| Formula | Symmetry | Case | Method | Remark | Result |
|---|---|---|---|---|---|
| LN-type ZnTiO3 | - | magnesium substituting for titanium, 12.5% Mg-doped | DFT-r2SCAN | - | net spin moment of the cell 2 μB; largest spin moment on one atom 0.171 μB |
| Ag2TlInS4 | I-4 | - | WC | - | bulk modulus 62 GPa |
| Cs2MoOF5 (100) surface | I4mm | slab thickness = 9.7 Å | DFT-HSE06 | - | surface energy 0.1 J/m² |
| Cu2HPS4 | P1 | - | DFT-PBEsol | - | mean electron mass 0.49 electron masses |
| SrPbTi6O14 | Pm | - | DFT-HSE06 | doubtful: it includes the strain energy of another functional's geometry | energy of mixing from PbTi3O7 and SrTi3O7 in the P21/m structure -0.912 meV/atom |
| Ca3NiIn3Ge2 | P-62m | - | PET-OMat-S (machine-learned potential) | without LO-TO splitting | top optical phonon 198 cm⁻¹ |
| ordered Ge1.5Si3.5C | Cm | sulfur substituting for carbon (next to 2 Ge and 2 Si), 1/6 substitution | r²SCAN+SOC | - | density of states within about 0.4 eV of the Fermi level 0.111 states/eV per atom |
| Co5Se8 | I-4m2 | neutral cobalt vacancy (6-fold site), 26-atom supercell, Se-rich conditions | mBEEF | doubtful: it includes the strain energy of another functional's geometry | defect formation energy 1.4 eV |
| Pd5Se4 (001) surface | P21/c | slab thickness = 10.8 Å | DFT-PBEsol | - | surface energy 0.7 J/m² |
| Ti5VN3 | Cmmm | - | DFT-r2SCAN | doubtful: a missing or small moment may come from starting with too little spin, or none | density of states within about 0.4 eV of the Fermi level 0.515 states/eV per atom |
| alpha-NbPt3 (100) surface | - | slab thickness = 9.1 Å | MS-B86bl | - | density of states within about 0.2 eV of the Fermi level 0.598 states/eV per atom |
| FeAlO4 | I41md | (110) surface, 8.7 Å film | BEEF-vdW | not the ground state | electron affinity 7.6 eV |
| MgNi2 | Fd-3m | manganese substituting for nickel, 1/16 substitution | TM | doubtful | net spin moment of the cell 3.65 μB |
| Zr3Sn | - | thin (001)-oriented layer, around 10 angstroms thick, outermost tin swapped out for lead | DFT-HSE06 | - | work function 4.1 eV |
| ordered In2Al0.5Ga2.5As4Bi | C2 | - | PET-OMat-S (machine-learned potential) | - | transverse speed of sound in a polycrystal 2.229 km/s; elastic Debye temperature 243.1 K |
| MgCu2GeSe4 | I-42m | - | PET-OMat-S (machine-learned potential) | without LO-TO splitting | top optical phonon 284 cm⁻¹ |